Computed values

| crystal | symmetry | theory | result |
|---|---|---|---|
| C8H8N2Se | P21/c, monoclinic | r2SCAN + SOC | valence-band spin splitting 0.00 meV; spin-splitting parameter α of the valence band 0.00 eV Å; conduction band spin-splitting energy 0.00 meV; SOC-induced spin-splitting parameter α (conduction band) 0.00 eV Å |
| MgLiRbSe2 | C2/m, monoclinic | r2SCAN + SOC | valence-band spin splitting 0.00 meV; spin-splitting parameter α of the valence band 0.00 eV Å; conduction band spin-splitting energy 0.00 meV; SOC-induced spin-splitting parameter α (conduction band) 0.00 eV Å |
| Au2KRb3As2 | Pm, monoclinic | r2SCAN + SOC | valence-band spin splitting 0.00 meV; conduction band spin-splitting energy 0.00 meV; SOC-induced spin-splitting parameter α (conduction band) 0.21 eV Å |
| NbCa3N3 | Cmcm, orthorhombic | r2SCAN + SOC | valence-band spin splitting 0.00 meV; spin-splitting parameter α of the valence band 0.00 eV Å; conduction band spin-splitting energy 0.00 meV; SOC-induced spin-splitting parameter α (conduction band) 0.00 eV Å |
| PbPdB2O6 | R-3, rhombohedral | r2SCAN + SOC | valence-band spin splitting 0.00 meV; spin-splitting parameter α of the valence band 0.00 eV Å; conduction band spin-splitting energy 0.00 meV; SOC-induced spin-splitting parameter α (conduction band) 0.00 eV Å |
| Sn3KCl7 | C2/m, monoclinic | r2SCAN + SOC | valence-band spin splitting 0.00 meV; spin-splitting parameter α of the valence band 0.00 eV Å; conduction band spin-splitting energy 0.00 meV; SOC-induced spin-splitting parameter α (conduction band) 0.00 eV Å |
| AgBa2Sb | Fm-3m, cubic | r2SCAN + SOC | valence-band spin splitting 0.00 meV; spin-splitting parameter α of the valence band 0.00 eV Å; conduction band spin-splitting energy 0.00 meV; SOC-induced spin-splitting parameter α (conduction band) 0.00 eV Å |
| KTP-type KGaPO4F | - | r2SCAN + SOC | valence-band spin splitting 0.00 meV; conduction band spin-splitting energy 0.00 meV |
| SbSCl9 | C2/m, monoclinic | r2SCAN + SOC | valence-band spin splitting 0.00 meV; spin-splitting parameter α of the valence band 0.00 eV Å; conduction band spin-splitting energy 0.00 meV; SOC-induced spin-splitting parameter α (conduction band) 0.00 eV Å |
| K2SnI2Br2 | C2/m | r2SCAN + SOC | valence-band spin splitting 0.00 meV; spin-splitting parameter α of the valence band 0.00 eV Å; conduction band spin-splitting energy 0.00 meV; SOC-induced spin-splitting parameter α (conduction band) 0.00 eV Å |
| RhBa6P2Cl3 | C2/m, monoclinic | r2SCAN + SOC | valence-band spin splitting 0.00 meV; spin-splitting parameter α of the valence band 0.00 eV Å; conduction band spin-splitting energy 0.00 meV; SOC-induced spin-splitting parameter α (conduction band) 0.00 eV Å |
| BaCd2Sb2 | P-3m1 | r2SCAN + SOC | valence-band spin splitting 0.00 meV; spin-splitting parameter α of the valence band 0.00 eV Å; conduction band spin-splitting energy 0.00 meV; SOC-induced spin-splitting parameter α (conduction band) 0.00 eV Å |
| SnZrO3 | R-3, rhombohedral | r2SCAN + SOC | valence-band spin splitting 0.00 meV; spin-splitting parameter α of the valence band 0.00 eV Å; conduction band spin-splitting energy 0.00 meV; SOC-induced spin-splitting parameter α (conduction band) 0.00 eV Å |
| Y2Cs2SeS3 | P3m1, trigonal | r2SCAN + SOC | valence-band spin splitting 0.00 meV; conduction band spin-splitting energy 0.00 meV |
| K2PdC2O6 | C2/m, monoclinic | r2SCAN + SOC | valence-band spin splitting 0.00 meV; spin-splitting parameter α of the valence band 0.00 eV Å; conduction band spin-splitting energy 0.00 meV; SOC-induced spin-splitting parameter α (conduction band) 0.00 eV Å |
| NaCa2C3H | P4/mbm, tetragonal | r2SCAN + SOC | valence-band spin splitting 0.00 meV; spin-splitting parameter α of the valence band 0.00 eV Å; conduction band spin-splitting energy 0.00 meV; SOC-induced spin-splitting parameter α (conduction band) 0.00 eV Å |
| C7H10O5 | P1, triclinic | r2SCAN + SOC | valence-band spin splitting 0.00 meV; conduction band spin-splitting energy 0.00 meV |
| C16H19NO3S | P1 | r2SCAN + SOC | valence-band spin splitting 0.00 meV; conduction band spin-splitting energy 0.00 meV |
| K2NaN3H6 | P42/m, tetragonal | r2SCAN + SOC | valence-band spin splitting 0.00 meV; spin-splitting parameter α of the valence band 0.00 eV Å; conduction band spin-splitting energy 0.00 meV; SOC-induced spin-splitting parameter α (conduction band) 0.00 eV Å |
| C14H14ClNO4 | P-1 | r2SCAN + SOC | valence-band spin splitting 0.00 meV; spin-splitting parameter α of the valence band 0.00 eV Å; conduction band spin-splitting energy 0.00 meV; SOC-induced spin-splitting parameter α (conduction band) 0.00 eV Å |
| UAcYO6 | P-31c, trigonal | r2SCAN + SOC | valence-band spin splitting 0.00 meV; spin-splitting parameter α of the valence band 0.00 eV Å; conduction band spin-splitting energy 0.00 meV; SOC-induced spin-splitting parameter α (conduction band) 0.00 eV Å |
| C7H5NO5Pb | P21/c | r2SCAN + SOC | valence-band spin splitting 0.00 meV; spin-splitting parameter α of the valence band 0.00 eV Å; conduction band spin-splitting energy 0.00 meV; SOC-induced spin-splitting parameter α (conduction band) 0.00 eV Å |
| TcFrO4 | I41/amd, tetragonal | r2SCAN + SOC | valence-band spin splitting 0.00 meV; spin-splitting parameter α of the valence band 0.00 eV Å; conduction band spin-splitting energy 0.00 meV; SOC-induced spin-splitting parameter α (conduction band) 0.00 eV Å |
| TlInGa2Cl8 | P-3 | r2SCAN + SOC | valence-band spin splitting 0.00 meV; spin-splitting parameter α of the valence band 0.00 eV Å; conduction band spin-splitting energy 0.00 meV; SOC-induced spin-splitting parameter α (conduction band) 0.00 eV Å |
| beta-PbO | Pbcm | r2SCAN + SOC | valence-band spin splitting 0.00 meV; spin-splitting parameter α of the valence band 0.00 eV Å; conduction band spin-splitting energy 0.00 meV; SOC-induced spin-splitting parameter α (conduction band) 0.00 eV Å |
| C5H7Br2ClN2O | P21/c, monoclinic | r2SCAN + SOC | valence-band spin splitting 0.00 meV; spin-splitting parameter α of the valence band 0.00 eV Å; conduction band spin-splitting energy 0.00 meV; SOC-induced spin-splitting parameter α (conduction band) 0.00 eV Å |
| orthorhombic TaAgO3 | - | r2SCAN + SOC | valence-band spin splitting 0.00 meV; spin-splitting parameter α of the valence band 0.00 eV Å; conduction band spin-splitting energy 0.00 meV; SOC-induced spin-splitting parameter α (conduction band) 0.00 eV Å |
| C8H9ClN4O | P-1 | r2SCAN + SOC | valence-band spin splitting 0.00 meV; spin-splitting parameter α of the valence band 0.00 eV Å; conduction band spin-splitting energy 0.00 meV; SOC-induced spin-splitting parameter α (conduction band) 0.00 eV Å |
| monoclinic NiP2 | C2/c, monoclinic | r2SCAN + SOC | valence-band spin splitting 0.00 meV; spin-splitting parameter α of the valence band 0.00 eV Å; conduction band spin-splitting energy 0.00 meV; SOC-induced spin-splitting parameter α (conduction band) 0.00 eV Å |
| α-SrGeP2O8 | - | r2SCAN + SOC | valence-band spin splitting 0.00 meV; spin-splitting parameter α of the valence band 0.00 eV Å; conduction band spin-splitting energy 0.00 meV; SOC-induced spin-splitting parameter α (conduction band) 0.00 eV Å |
| BePbTl2Cl6 | R3, rhombohedral | r2SCAN + SOC | valence-band spin splitting 0.00 meV; spin-splitting parameter α of the valence band 0.05 eV Å; conduction band spin-splitting energy 59 meV; SOC-induced spin-splitting parameter α (conduction band) 0.26 eV Å |
| C12H26Br2N2O2 | P-1, triclinic | r2SCAN + SOC | valence-band spin splitting 0.00 meV; spin-splitting parameter α of the valence band 0.00 eV Å; conduction band spin-splitting energy 0.00 meV; SOC-induced spin-splitting parameter α (conduction band) 0.00 eV Å |